* Ca2InPt2Sn3 in Cm: r²SCAN mean Bader charge (Ca) 1.39 e, mean Bader charge (Pt) -1.54 e, mean Bader charge (In) 0.16 e, mean Bader charge (Sn) 0.04 e
* Co4Fe3 in R-3m: r²SCAN mean Bader charge (Fe) 0.14 e, mean Bader charge (Co) -0.10 e
* ScZr4 in I4/m: r²SCAN mean Bader charge (Sc) 1.16 e, mean Bader charge (Zr) -0.28 e
* Gd2LiO6Os in P21/c: r²SCAN mean Bader charge (Li) 0.90 e, mean Bader charge (Gd) 2.18 e, mean Bader charge (Os) 2.25 e, mean Bader charge (O) -1.25 e
* FeSnWO6 in C2/c: r²SCAN+U mean Bader charge (Fe) 1.54 e, mean Bader charge (Sn) 2.66 e, mean Bader charge (W) 3.19 e, mean Bader charge (O) -1.23 e
* AuCa4Sn3 in Pmm2: r²SCAN mean Bader charge (Ca) 1.38 e, mean Bader charge (Au) -1.70 e, mean Bader charge (Sn) -1.27 e
* CoPt3Rh2 in P21/m: r²SCAN mean Bader charge (Co) 0.66 e, mean Bader charge (Rh) 0.11 e, mean Bader charge (Pt) -0.30 e
* C6H24F6N2O2Sn in C2/m: r²SCAN+rVV10 mean Bader charge (N) -1.11 e, mean Bader charge (H) 0.21 e, mean Bader charge (Sn) 2.82 e, mean Bader charge (C) 0.24 e, mean Bader charge (O) -1.25 e, mean Bader charge (F) -0.77 e
* Ca3Mg2 in P4/mbm: r²SCAN mean Bader charge (Ca) 1.15 e, mean Bader charge (Mg) -1.72 e
* Ga2Mg3Pd2 in R-3m: r²SCAN mean Bader charge (Mg) 1.55 e, mean Bader charge (Pd) -1.99 e, mean Bader charge (Ga) -0.34 e
* Cs3Rb5H8 in R-3m: r²SCAN+rVV10 mean Bader charge (Cs) 0.75 e, mean Bader charge (Rb) 0.78 e, mean Bader charge (H) -0.77 e
* Na2EuMgSb2 in Pmc21: r²SCAN+rVV10 mean Bader charge (Na) 0.81 e, mean Bader charge (Eu) 1.26 e, mean Bader charge (Mg) 1.50 e, mean Bader charge (Sb) -2.19 e
* Ba3In4Sr7 in C2/m: r²SCAN mean Bader charge (Ba) 1.01 e, mean Bader charge (Sr) 1.09 e, mean Bader charge (In) -2.57 e
* CrMnNi2 in I4/mmm: r²SCAN mean Bader charge (Cr) 0.65 e, mean Bader charge (Mn) 0.43 e, mean Bader charge (Ni) -0.54 e
* Ca2Se3Sr in Immm: r²SCAN+rVV10 mean Bader charge (Sr) 1.49 e, mean Bader charge (Ca) 1.51 e, mean Bader charge (Se) -1.50 e
* K2Pa2S5 in Cmce: r²SCAN+rVV10 mean Bader charge (K) 0.81 e, mean Bader charge (Pa) 2.16 e, mean Bader charge (S) -1.19 e